beta-Si3N4 in P63/m, Y incorporated on the Si sublattice, charge +1, spin 1, about Cs symmetry, nucleus: N with 3 Si at 1.74 to 1.78 Å, 2.78 Å from the atom with the most spin, mean of 2 alike
functional: r²SCAN on HSE06 geometries
remark: in a test radical the isotropic part was over 25% off the all-electron value
isotropic ¹⁴N hyperfine coupling a: 5.14 MHz
axial ¹⁴N hyperfine coupling b (A∥ = a + 2b): 3.41 MHz

GaN, Ti incorporated on the Ga sublattice, charge 0, spin 1/2, about Cs symmetry, nucleus: N with 3 Ga at 1.94 Å and 1 Ti at 2.04 Å, 2.04 Å from the atom with the most spin
functional: r²SCAN on HSE06 geometries
remark: in a test radical the isotropic part was over 25% off the all-electron value
isotropic ¹⁴N hyperfine coupling a: -2.41 MHz
axial ¹⁴N hyperfine coupling b (A∥ = a + 2b): 0.73 MHz